First-principles data

AlBeLa3O7 (P63) was studied in r2SCAN+U, where its compression modulus equals 137 GPa.

Within HSEsol, MgB2Se4 (I-4) is found to have a calculated E_gap of 3.4 eV.

SnPb2Rh3 (P6/mmm) was studied in r2SCAN+rVV10, where its formation enthalpy equals -0.2 eV per atom.

Within r²SCAN, the (100) surface of VTcSi4 (P21/m) is found to have an electron work function of 5.0 eV.

Within HISS, cadmium indium sulfide (Fd-3m) is found to have a band gap calculated with HISS of 2.84 eV and a calculated smallest vertical gap relative to the band gap E_g, both from HISS of 0.14 eV. Experiment gives CdIn2S4 (Fd-3m) a band gap of 2.3 eV (spinel).

Nb7LiO12 (P21/c) was studied in r²SCAN, where its ρ_calc equals 5.58 g/cc, its energy above the lowest-energy combination of other phases equals 63 meV per atom and its cohesive energy of the solid equals 6.62 eV per atom.

Within r²SCAN, the (1 0 0) facet of Ni2MoTa3 (Fmm2) (nonmagnetic calculation) is found to have a γ_surf of 3.0 J/m^2.

silver orthovanadate (P-43n) was studied in r2SCAN+U, where its formation enthalpy equals -1.2 eV per atom.